Simulation summary

HSE06 on r2SCAN geometries run on Sb-substituted GaN (P63mc, N-site dopant fraction 6.25%, dopant concentration 2.7×10²¹ cm⁻³), periodic neutral impurities, r2SCAN lattice of the undoped host, spin-orbit coupling neglected (remark: not checked against measurements; the valence band edge is ill-defined) finished: theoretical mean energy of the lowest Sb p level in the gap (above the valence band edge) = 0.21 eV, theoretical bottom of the lowest Sb p level in the gap (above the valence band edge) = -0.020 eV, theoretical top of the lowest Sb p level in the gap (above the valence band edge) = 0.29 eV, filling of the lowest Sb p level in the gap = 100 %, share on Sb of the lowest Sb p level in the gap = 40 %